First-principles data

formula, space group, case, method, n-type conductivity mass at 300 K and a doping level of 10²⁰ cm⁻³ [m₀], "n-type PF_max (300 K, τ = 10 fs) [μW/(cm K²)]", "n-type PF_max (best axis, 300 K, τ = 10 fs) [μW/(cm K²)]", conductivity effective mass at a hole concentration of 10²⁰ cm⁻³ and 300 K [m₀], "p-type PF_max (300 K, τ = 10 fs) [μW/(cm K²)]", maximum p-type power factor along the best axis at 300 K (τ = 10 fs) [μW/(cm K²)]
Ca3SbN, Pm-3m, "temperature: 300, doping: 20", r²SCAN with spin-orbit coupling, 0.35, 5.3, 5.3, 0.37, 3.5, 3.5